DFT results

Crystal, Functional, Remark, Result
amorphous Mo₀.₇₉W₀.₂₁ alloy, DFT (r2SCAN), a learned potential made the glass; some cells are partly ordered; this method failed its lab check, total thermal conductivity (600 K) 15.2 W/(m K)
amorphous Ni₀.₅₇Zr₀.₃₅Si₀.₀₈ alloy, DFT (r2SCAN), a learned potential made the glass; this method failed its lab check, total thermal conductivity (600 K) 8.82 W/(m K)
amorphous Ni₀.₆₁Mg₀.₁₆Si₀.₂₃ alloy, DFT (r2SCAN), a learned potential made the glass; this method failed its lab check, total thermal conductivity (600 K) 12.2 W/(m K)
a-Ti₀.₆₂Zn₀.₁₂N₀.₂₆, DFT (r2SCAN), a learned potential made the glass; some cells are partly ordered; this method failed its lab check, total thermal conductivity (100 K) 1.49 W/(m K); total thermal conductivity (150 K) 2.12 W/(m K); total thermal conductivity (200 K) 2.70 W/(m K); total thermal conductivity (250 K) 3.24 W/(m K); total thermal conductivity (400 K) 4.84 W/(m K); total thermal conductivity (500 K) 5.91 W/(m K)
a-Ta₀.₇₅N₀.₂₅, DFT (r2SCAN), a learned potential made the glass; some cells are partly ordered; this method failed its lab check, total thermal conductivity (100 K) 1.63 W/(m K); total thermal conductivity (150 K) 2.29 W/(m K); total thermal conductivity (200 K) 2.92 W/(m K); total thermal conductivity (250 K) 3.55 W/(m K); total thermal conductivity (400 K) 5.42 W/(m K); total thermal conductivity (500 K) 6.68 W/(m K)
amorphous W74Ni26, DFT (r2SCAN), a learned potential made the glass; this method failed its lab check, total thermal conductivity (100 K) 2.24 W/(m K); total thermal conductivity (150 K) 3.17 W/(m K); total thermal conductivity (200 K) 4.06 W/(m K); total thermal conductivity (250 K) 4.95 W/(m K); total thermal conductivity (400 K) 7.61 W/(m K); total thermal conductivity (500 K) 9.41 W/(m K)
amorphous Ni₀.₅Ta₀.₅ alloy, DFT (r2SCAN), a learned potential made the glass; some cells are partly ordered; this method failed its lab check, total thermal conductivity (600 K) 9.86 W/(m K)
amorphous Ti₀.₄₅Ta₀.₂₃B₀.₃₂ alloy, DFT (r2SCAN), a learned potential made the glass; this method failed its lab check, total thermal conductivity (600 K) 8.34 W/(m K)
amorphous Ni₀.₆Nb₀.₄ alloy, DFT (r2SCAN), a learned potential made the glass; this method failed its lab check, total thermal conductivity (600 K) 11.3 W/(m K)
amorphous Cu₀.₇₄Y₀.₂₆ alloy, DFT (r2SCAN), a learned potential made the glass; this method failed its lab check, total thermal conductivity (100 K) 2.63 W/(m K); total thermal conductivity (150 K) 3.73 W/(m K); total thermal conductivity (200 K) 4.78 W/(m K); total thermal conductivity (250 K) 5.80 W/(m K); total thermal conductivity (400 K) 8.83 W/(m K); total thermal conductivity (500 K) 10.9 W/(m K)
a-W₀.₂₄Si₀.₃₆N₀.₄, DFT (r2SCAN), a learned potential made the glass; the alloy has partly unmixed; this method failed its lab check, total thermal conductivity (600 K) 1.89 W/(m K)
amorphous Al₀.₇₅W₀.₂₅ alloy, DFT (r2SCAN), a learned potential made the glass; some cells are partly ordered; this method failed its lab check, total thermal conductivity (100 K) 1.22 W/(m K); total thermal conductivity (150 K) 1.74 W/(m K); total thermal conductivity (200 K) 2.23 W/(m K); total thermal conductivity (250 K) 2.71 W/(m K); total thermal conductivity (400 K) 4.18 W/(m K); total thermal conductivity (500 K) 5.16 W/(m K)
amorphous Ni₀.₅₇W₀.₄₃ alloy, DFT (r2SCAN), a learned potential made the glass; some cells are partly ordered; this method failed its lab check, total thermal conductivity (100 K) 2.26 W/(m K); total thermal conductivity (150 K) 3.23 W/(m K); total thermal conductivity (200 K) 4.16 W/(m K); total thermal conductivity (250 K) 5.08 W/(m K); total thermal conductivity (400 K) 7.85 W/(m K); total thermal conductivity (500 K) 9.72 W/(m K)
amorphous Ti₀.₄₃Zr₀.₃Si₀.₂₇ alloy, DFT (r2SCAN), a learned potential made the glass; this method failed its lab check, total thermal conductivity (600 K) 8.10 W/(m K)
amorphous La₀.₅Ti₀.₅ alloy, DFT (r2SCAN), a learned potential made the glass; the alloy has partly unmixed; this method failed its lab check, total thermal conductivity (100 K) 1.82 W/(m K); total thermal conductivity (150 K) 2.61 W/(m K); total thermal conductivity (200 K) 3.40 W/(m K); total thermal conductivity (250 K) 4.20 W/(m K); total thermal conductivity (400 K) 6.63 W/(m K); total thermal conductivity (500 K) 8.31 W/(m K)
amorphous Zr₀.₆₉Ca₀.₁₉B₀.₀₇P₀.₀₅ alloy, DFT (r2SCAN), a learned potential made the glass; the alloy has partly unmixed; this method failed its lab check, total thermal conductivity (100 K) 1.56 W/(m K); total thermal conductivity (150 K) 2.18 W/(m K); total thermal conductivity (200 K) 2.78 W/(m K); total thermal conductivity (250 K) 3.37 W/(m K); total thermal conductivity (400 K) 5.18 W/(m K); total thermal conductivity (500 K) 6.41 W/(m K)
amorphous W₀.₇₄B₀.₂₆ alloy, DFT (r2SCAN), a learned potential made the glass; this method failed its lab check, total thermal conductivity (600 K) 10.0 W/(m K)
amorphous Zr₀.₅₁La₀.₂Ta₀.₁₉Cu₀.₁ alloy, DFT (r2SCAN), a learned potential made the glass; the alloy has partly unmixed; this method failed its lab check, total thermal conductivity (100 K) 2.03 W/(m K); total thermal conductivity (150 K) 2.90 W/(m K); total thermal conductivity (200 K) 3.76 W/(m K); total thermal conductivity (250 K) 4.61 W/(m K); total thermal conductivity (400 K) 7.22 W/(m K); total thermal conductivity (500 K) 8.99 W/(m K)
amorphous Ta50Y50, DFT (r2SCAN), a learned potential made the glass; this method failed its lab check, total thermal conductivity (600 K) 8.14 W/(m K)
amorphous Mg₀.₇Cu₀.₃ alloy, DFT (r2SCAN), a learned potential made the glass; this method failed its lab check, total thermal conductivity (100 K) 4.38 W/(m K); total thermal conductivity (150 K) 6.27 W/(m K); total thermal conductivity (200 K) 8.01 W/(m K); total thermal conductivity (250 K) 9.69 W/(m K); total thermal conductivity (400 K) 14.9 W/(m K); total thermal conductivity (500 K) 18.9 W/(m K)
a-W₀.₆₂N₀.₃₈, DFT (r2SCAN), a learned potential made the glass; this method failed its lab check, total thermal conductivity (600 K) 6.97 W/(m K)
amorphous Ta₀.₇₁Ni₀.₁₈Ti₀.₁₁ alloy, DFT (r2SCAN), a learned potential made the glass; this method failed its lab check, total thermal conductivity (100 K) 2.03 W/(m K); total thermal conductivity (150 K) 2.87 W/(m K); total thermal conductivity (200 K) 3.69 W/(m K); total thermal conductivity (250 K) 4.51 W/(m K); total thermal conductivity (400 K) 7.00 W/(m K); total thermal conductivity (500 K) 8.68 W/(m K)
a-Zr₀.₅Al₀.₁₉N₀.₃₁, DFT (r2SCAN), a learned potential made the glass; this method failed its lab check, total thermal conductivity (600 K) 5.84 W/(m K)
amorphous Pd40Cu20Ni20P20, DFT (r2SCAN), a learned potential made the glass; this method failed its lab check, total thermal conductivity (600 K) 10.6 W/(m K)